Calculated properties

## tetragonal Cd1 Hg1 Mg2 Se4 (I-4)
HISS+SOC results
CBM effective mass: 0.17 m_e

## trigonal Al3 As5 In3 P1 (P3m1)
WC results
CBM effective mass: 0.06 m_e

## cubic Ni3 Sb1 (Pm-3m)
TPSS results
average DOS within approximately ±0.2 eV of the Fermi level: 0.883 states/eV per atom
average band velocity magnitude at E_F: 2.771 10⁵ m/s

## BaRaSr4S6 (C2/m)
HSE06 results
max. Γ phonon freq. (computed cell): 258.2 cm-1
ΔE_mix vs. P-3m1 RaSr2S3 and P-3m1 BaSr2S3: 1.259 meV atom⁻¹

## orthorhombic C3 Ca1 Mg1 (Pmn21)
PBEsol results
CBM effective mass: 0.58 m_e

## In6N2P2SbAs (P1)
PET-MAD-S 1.6 (machine-learned potential) results
G_VRH: 32.02 GPa
Hill Young's modulus E_H: 83.93 GPa
ν_H: 0.311
theoretical Vickers hardness (H_v, empirical model): 4.835 GPa
aggregate compressional wave velocity V_P: 4.494 km/s
transverse acoustic velocity v_T in polycrystalline form: 2.356 km/s

## tetragonal Hf4 Pd1 Pt1 (P4/mmm), +2.4% [001] uniaxial strain, lateral dimensions fixed
LDA results
computed bandgap energy: 0.00 eV

## cubic Ge1 Hf4 Sn3 (P-43m), lattice parameters set to Pb4GeSn3 values
mBEEF results
computed lowest direct band-gap energy E_dir: 0.434 eV

## orthorhombic Ag2 O3 (Fdd2), (100) in-plane biaxial strain of -1%
MACE-MPA-0 (machine-learned potential) results
strain energy per atom: 0.845 meV atom⁻¹
average in-plane normal stress (+ tensile, − compressive): -1.020 GPa

## trigonal Ir1 Ni2 Ru3 (P3m1)
PBEsol results
density ρ: 13.41 g/cm^3
mean nearest-neighbour (NN) spacing: 2.534 angstrom
lattice parameter a: 2.667 angstrom
cell length c: 12.32 angstrom
mean distance between the iridium site and the 12 closest atoms: 2.635 angstrom

## orthorhombic C2 Ge1 Pb3 (Imm2)
r2SCAN results
average DOS within approximately ±0.2 eV of the Fermi level: 0.161 states/eV per atom

## tetragonal Au1 Hf2 V1 (P4/mmm)
WC results
remark: doubtful: the average over energy may be far from the value at the Fermi level itself, and can even change the other way
average DOS within approximately ±0.2 eV of the Fermi level: 1.109 states/eV per atom